Calculated properties

r2SCAN+rVV10 gives NiBa (P63/mmc) an intensity reflection coefficient at 450 nm of 44 %, an intensity reflection coefficient at 550 nm of 46 %, an intensity reflection coefficient at 633 nm of 43 % and an intensity reflection coefficient at 650 nm of 42 %.